DFT results

* Na4AgCl5 [R-3m], (11-20) surface, 7.9 Å film: BLYP (remark: doubtful: it includes the strain energy of another functional's geometry) surface energy σ 0.25 J/m2
* triclinic Pt$_{2}$NiPdS$_{8}$ [P-1, triclinic]: LDA (remark: doubtful: it relaxed to a cell whose proportions differ from the given one's by over 8%) volume 15.7 Å^3/atom
* trigonal RhPt$_{2}$Ga$_{2}$ [P-3m1, trigonal], (10-10) surface plane, thickness t = 10.7 Å: r2SCAN+SOC work function Φ 4.68 eV
* trigonal HfZrCN [P3m1, trigonal], Mo incorporated on the Hf sublattice (MoHf) (next to 6 C), 1 in every 8 substituted: r2SCAN+SOC DOS near E$_{F}$ (about ±0.4 eV) 0.274 states/eV per atom
* Rh2Au3Zn4 [P-3m1], (10-10) surface, 11.1 Å film: HSE06 calculated energy band gap 0.00 eV
* hexagonal Hf$_{2}$Mo$_{3}$Si [P6$_{3}$/mmc, hexagonal], neutral missing Mo atom (VMo), 36-site supercell, all Δμ = 0 relative to the elemental phases: GGA-PBEsol defect formation energy 2.81 eV
* hexagonal Ti$_{4}$GaAlN$_{2}$ [P-6m2, hexagonal], (11-20) surface plane, thickness t = 5.9 Å: GGA-PBEsol surface energy σ 2.42 J/m2
* orthorhombic W$_{2}$VSnS$_{8}$ [Imm2, orthorhombic], neutral missing S atom (Va$_{S}$) (site 4 of 4), 24-atom supercell: vdW-DF-cx DOS near E$_{F}$ (about ±0.4 eV) 0.174 states/eV per atom, spin polarization ratio near the Fermi energy 40.34 %, total magnetization of the cell 1.734 μB, highest spin moment of any atom 1.069 μB
* monoclinic Pt$_{2}$Fe$_{2}$NiSi$_{2}$ [Cm, monoclinic]: r²SCAN ΔH$_{f}$ -0.38 eV atom⁻¹
* tetragonal HfZr$_{3}$NbN$_{5}$ [I4mm, tetragonal], F incorporated on the N sublattice (FN) (next to 4 Hf, 1 Nb and 1 Zr), 1 in every 25 substituted: GGA-PBEsol DOS near E$_{F}$ (about ±0.4 eV) 0.325 states/eV per atom
* zinc-blende LiBr, Te incorporated on the Br sublattice (TeBr), 1 in every 27 substituted: LDA total magnetization of the cell 1 μB, highest spin moment of any atom 0.329 μB
* monoclinic Hf$_{3}$TiSe$_{6}$Te$_{2}$ [P2/m, monoclinic], Sb incorporated on the Se sublattice (SbSe) (next to 3 Hf), 1 in every 24 substituted: r²SCAN DOS near E$_{F}$ (about ±0.4 eV) 0.290 states/eV per atom
* MnPt2Se6, neutral Se-on-Pt antisite in a sheet, 27-atom cell: r²SCAN total magnetization of the cell 9 μB, highest spin moment of any atom 3.371 μB
* tetragonal Pd$_{4}$AuZn$_{5}$ [P4/mmm, tetragonal], (110) surface plane, thickness t = 6.1 Å: optB88-vdW (remark: doubtful: it includes the strain energy of another functional's geometry) surface energy σ 1.27 J/m2
* tetragonal NaLi$_{2}$CrO$_{4}$ [I-42m, tetragonal], Sr incorporated on the Na sublattice (SrNa), 1 in every 4 substituted: GGA-PBEsol DOS near E$_{F}$ (about ±0.4 eV) 0.321 states/eV per atom, spin polarization ratio near the Fermi energy 99.84 %, total magnetization of the cell 5 μB, highest spin moment of any atom 0.995 μB
* tetragonal BaZrIr [P4/nmm, tetragonal], (100) surface plane, thickness t = 14.0 Å: vdW-DF3-opt1 (remark: doubtful: it includes the strain energy of another functional's geometry) surface energy σ 1.14 J/m2
* Ti2Nb3Ru5 [C2/m], (100) surface, 6.5 Å film: HSEsol DOS near E$_{F}$ (about ±0.2 eV) 0.626 states/eV per atom
* TaWN [P31m], neutral N vacancy (site 2 of 2), 27-atom cell: HSE12s DOS near E$_{F}$ (about ±0.4 eV) 0.414 states/eV per atom
* trigonal Y$_{3}$ScC$_{2}$Se$_{2}$ [P3m1, trigonal], (11-20) surface plane, thickness t = 9.1 Å: HSE06 electron affinity χ 3.26 eV
* hexagonal CrRh$_{5}$ [P-62m, hexagonal], (10-10) surface plane, thickness t = 4.0 Å: r²SCAN work function Φ 4.25 eV
* RbNdS2 [R-3m], (11-20) surface, 4.1 Å film: GGA-PBEsol surface energy σ 0.51 J/m2
* tetragonal NiNbO$_{4}$ [I4$_{1}$md, tetragonal], (110) surface plane, thickness t = 9.3 Å: HISS ionisation energy 9.11 eV
* BaCu2O2 [I41/amd], Cs substituting for Ba, 1 in 6: r2SCAN0 calculated largest gap near E$_{F}$ 1.750 eV, calculated E$_{gap}$ (HOMO-LUMO) 1.552 eV, total magnetization of the cell 1 μB, highest spin moment of any atom 0.231 μB
* Y4In5Se3 [C2/m]: r²SCAN (remark: doubtful: the cell and its end members may not have kept one structure) formation energy referenced to the R-3m phases of In$_{3}$Se and Y$_{3}$Se -460.0 meV atom⁻¹